Ba₆Zn₂HgIn₃ (Immm) / DFT (PBEsol) / polycrystalline P-wave velocity: 2.830 km/s / polycrystalline transverse sound velocity: 1.652 km/s / Debye temperature ΘD from the average sound velocity: 167.3 K
tetragonal U₃Si (101) surface, 7.3 Å thick film / hybrid DFT (HSE06) / work function Φ: 3.36 eV
LaTa₆Sn₆ (P6/mmm), neutral Sn vacancy (V_{Sn}) (site 3 of 3), pure-element reservoirs, 26-atom supercell / hybrid DFT (HSE06) (remark: doubtful: it includes the strain energy of another functional's geometry) / formation enthalpy: 3.92 eV
HfPtAl (P31m), neutral Pt vacancy (V_{Pt}) (next to 6 Al and 3 Hf), supercell size: 27 atoms / DFT (PBEsol) / density of states within about 0.4 eV of the Fermi energy: 0.459 states/eV per atom
Sr₄O₃F₂ (010) surface (C2/m), 5.4 Å thick film / DFT (PBEsol) / calculated band gap: 1.62 eV
TiW₅Al₂ (P4̄m2) / optB88-vdW / density of states within about 0.4 eV of the Fermi energy: 0.573 states/eV per atom
Ga8Ge (C2/m), Zn substituting for Ga (next to 8 Ga and 1 Ge), 1 in 24 / DFT (PBEsol) / density of states within about 0.4 eV of the Fermi energy: 0.405 states/eV per atom
CrPt₃ (0001) surface (P6₃/mmc), 4.5 Å thick film / hybrid DFT (HSE06) (remark: doubtful: it includes the strain energy of another functional's geometry) / surface energy per unit area: 1.63 J/m2
famatinite Cu3SbS4 (I-42m), Mn substituting for Cu (site 1 of 2), 1 in 12 / hybrid DFT (HSE06) / cell spin magnetic moment: 4.36 Bohr magnetons / largest atomic spin magnetic moment: 4.386 Bohr magnetons
Ba2YHfO6 (Fm-3m), Mo substituting for Hf, 1 in 4 / DFT (r2SCAN) (remark: doubtful: the cells may be in different spin or electronic states, so their differences needn't come from the stated change) / substitutional energy: -0.24 eV
In2GeTe6 (C2/c) / hybrid DFT (HSE06) (remark: doubtful: it includes the strain energy of another functional's geometry) / formation energy from the elements: -0.19 eV/atom
CsKZnSn (P2₁/m) / CAM-B3LYP (remark: doubtful) / calculated maximum bandgap in the neighbourhood of the Fermi energy: 3.066 eV / calculated electronic gap between occupied and empty levels: 3.066 eV
MgCu₈In₃ (P3m1) / r²SCAN+SOC / density of states within about 0.4 eV of the Fermi energy: 0.248 states/eV per atom
ordered NbW₀.₅Mo₁.₅ (010) surface (Cmmm), 6.7 Å thick film / DFT (PBEsol) / work function Φ: 4.77 eV
ZrNbAlC (P6̄m2), neutral H interstitial (Hᵢ), pure-element reservoirs, 32-atom supercell / DFT (LDA) (remark: doubtful: it includes the strain energy of another functional's geometry) / formation enthalpy: -0.60 eV
Zr₂CS MAX phase (112̄0) surface (P6₃/mmc), 5.1 Å thick film / DFT (LDA) (remark: doubtful: it includes the strain energy of another functional's geometry) / surface energy per unit area: 2.63 J/m2